Computed values

a C vacancy near the interface of SiO2 on the polar faces of 4H-SiC (model 3), 1.2 Å into the 4H-SiC from interface 1, the Si face, (0001), of 4H-SiC against SiO2, at a site bonded to 4 Si / r2SCAN meta-GGA (remark: one site in one model; the defect moves or rebonds away from this site; the same calculation in HSE06 missed its lab check) / effective correlation energy U_eff at charge state +1: -0.22 eV / effective correlation energy U_eff at charge state 0: 1.47 eV
a Ge dangling bond (backed by two Si and one Ge) near the interface of SiO2 on relaxed Si0.75Ge0.25(001), 0.9 Å into the Si0.75Ge0.25 from interface 1, total charge 0, reaction: Ge• + HCl → Ge-Cl + H / r2SCAN meta-GGA (remark: one path at one site in one model; the released atom ends up bonded, not free; an end point may not be fully relaxed; more than one step, with one saddle converged; the path dips below its end; the products have a lower arrangement; not checked against measurements) / barrier height for the reverse reaction: 0.48 eV
cubic O3SrTi, vanadium substitutional on titanium / r²SCAN with HSE06 band edges (remark: less sure for a partly filled d or f shell; the host's gap is unsure; this method missed its lab check) / transition level ε(0/+) measured from the VBM: 2.24 eV / transition level ε(0/+) measured down from the CBM: 1.09 eV
(111) MgO/ZnO superlattice in the rock-salt structure, stress-free P-3m1 phase, 2/1 cation-plane repeat, pseudocubic a ≤ b ≤ c, monodomain, clamped (constant strain) at 0 K / DFT-LDA (remark: not checked against measurements; r2SCAN+rVV10 misses the rise in permittivity seen in real (Be,Mg)O films) / static relative permittivity ε_r (lowest principal value): 11.9 / second-largest eigenvalue of the total (electronic + ionic) dielectric tensor: 13.8 / largest eigenvalue of the static dielectric tensor: 13.8
bare (0001)-oriented Ru, gain peak (mostly the antisymmetric deformation of CH3 bonded to N) in the infrared difference spectrum (after less before, reacting groups only, field normal to the surface, 20 cm-1 line width) of the step Ti(NMe2)4 → Ti(NMe2)3* + NMe2*, computational cell 1.0 nm² in area / r²SCAN+rVV10 (remark: such values missed their lab check in r2SCAN+rVV10; the product may have lower forms) / harmonic vibrational wavenumber ν̃: 1486 cm-1
α-Al2O3, complex formed by a gallium substitutional on aluminum and an interstitial copper atom, charge 0, spin 1/2, about C3 symmetry, nucleus: Al with 6 O at 1.85 to 2.00 Å, 2.79 Å from the atom with the most spin, mean of 3 alike / PBEsol on HSE06 geometries (remark: this charge is never the stable one) / ²⁷Al nuclear quadrupole coupling constant (NQCC): -3.71 MHz / net spin within the atom's Voronoi cell: 0.000 electrons
adsorbate-free RuO2(110), ordered monolayer of the phosphonic acid C8H19O3P (R-PO(OH)2 → RPO3H* + H*, R = octyl, H* on a surface anion), coverage 2.55 molecules nm⁻², 1 per surface cell / r²SCAN+rVV10 on rev-vdW-DF2 geometries (remark: not checked against measurements; r2SCAN+rVV10's magnetism here may be an artefact; without spin, though the layer may be magnetic) / per-molecule reaction energy ΔE_r (from the uncoated surface and gaseous reactant, ΔE_r < 0 favorable): -4.41 eV
otherwise H-terminated diamond (111) surface, reaction PH3(g) → PH2* + H* (dissociative adsorption) at two neighbouring top atoms (bare C and bare C), slab model with a 0.88 nm² lateral cell / RPBE//r²SCAN+rVV10 (remark: not checked against measurements; a structure isn't fully relaxed; its electronic state is in doubt) / reactant adsorption energy (negative if bound): 0.11 eV / product energy referenced to the separated reactants: -2.53 eV
amorphous Ga-Zn-O with Ga:Zn = 1:1, Zn atom (neighbours O at 1.84, 1.86 and 2.05 Å; nearest metal Zn at 2.67 Å; 2.53 Å from the defect) at an O vacancy (charge +2; the missing O was bonded to 2 Ga and 1 Zn; nearest metals Ga at 2.0 Å, Ga at 2.1 Å, Zn at 2.5 Å, Ga at 3.3 Å and Ga at 3.4 Å) / HSE06 on r²SCAN geometries (remark: such values missed their lab check; a learned potential made the glass; the sign means little, as η is near 1) / electric quadrupole interaction constant C_Q(⁶⁷Zn): 48.4 MHz / electric field gradient asymmetry parameter: 1
the gas-phase ligand exchange RuCl4 + Zn(C2H5)2 → Ru(C2H5)Cl3 + Zn(C2H5)Cl / ωB97X-D3(BJ) (remark: a ground state's spin is unsure) / d(Ru-Cl) for the reacting bond of reactant 1: 2.16 Å / MBO of the reacting Ru–Cl bond in reactant 1: 1.10 / net charge on the Ru atom in reactant 1 by Hirshfeld partitioning: 0.51 e
amorphous Si4O5N2 with one added Ti atom, ensemble mean over amorphous models, lowest-energy site in each / r2SCAN meta-GGA (remark: not checked against measurements; a learned potential made the glass; charge or spin leaves the guest in some cells) / transition level ε(2+/3+) measured from the VBM: 0.17 eV / transition level ε(+/2+) measured from the VBM: 1.44 eV
an O vacancy with added F near the interface of orthorhombic Hf0.5Zr0.5O2(100) on amorphous SiO2, 1.8 Å into the orthorhombic Hf0.5Zr0.5O2 from interface 2 / HISS (remark: one site in one model; not checked against measurements) / ΔE_pass vs. F2 molecules (exothermic < 0), E_F at midgap of o-Hf0.5Zr0.5O2: -5.11 eV / passivation reaction energy (negative if exothermic) from HF, releasing 1/2 H2 (Fermi level at mid-gap of orthorhombic Hf0.5Zr0.5O2): -2.07 eV